(001)-oriented monoclinic HfO2 after surface hydroxylation (7.6 × 10¹⁴ OH/cm² in bridging sites), C atom (bonded to H and 2 C; one of 5 alike) of intact adsorbed aniline, coverage 0.95 per nm² by PBEsol ΔSCF on r2SCAN+rVV10 geometries (remark: not checked against measurements) -> core-electron binding-energy shift of C 1s relative to C bonded to H and 2 C in aniline vapour, averaged over 5 such atoms -0.11 eV
dehydrated a-SiO2 (strained, exposed Si sites, 1.4 free OH nm⁻²), C atom (bonded to H, 2 C and Co; one of 5 alike) of intact adsorbed CoCp(CO)2, coverage 0.69 per nm² by r2SCAN ΔSCF on r2SCAN+rVV10 geometries (remark: not checked against measurements; one small patch, and a learned potential made the glass; the surface is metastable, as it has a lower form; at best metastable, as a reacted form is lower) -> core-level C 1s binding-energy shift (relative to C bonded to H, 2 C and Co in gaseous CoCp(CO)2) 0.84 eV, initial-state part of the C 1s shift (relative to C bonded to H, 2 C and Co in gaseous CoCp(CO)2) 1.59 eV, final-state (screening) part of the C 1s shift (relative to C bonded to H, 2 C and Co in gaseous CoCp(CO)2) -0.75 eV
hydroxyl-covered (0001) face of alpha-Al2O3 bearing 15.3 bridged OH groups per square nanometre, C atom (in C12H29N3Ta; bonded to 2 H, N and C; one of 4 alike) of the adsorbed product of the step O-H* + Ta(NtBu)(NEt2)3 → O-Ta(NtBu)(NEt2)2* + HNEt2, coverage 0.73 per nm² by HSE06 ΔSCF on r2SCAN+rVV10 geometries (remark: not checked against measurements; the product may have lower forms) -> core-level C 1s binding-energy shift (relative to C bonded to 2 H, N and C in gaseous Ta(NtBu)(NEt2)3, a mean over 6 such atoms) -1.59 eV